First-principles data

According to DFT (r2SCAN), Lu2Co2Al [Immm] has an ω_p of 2.60 eV, an RMS Fermi velocity of 2.47 ×10⁵ m/s, an interconnect figure of merit ρλ of 19.9 ×10⁻¹⁶ Ω m², a smallest intraband plasma frequency of 2.10 eV, a maximum plasma frequency of 3.03 eV and a product of resistivity and electron mean free path along the most favourable axis of 15.9 ×10⁻¹⁶ Ω m².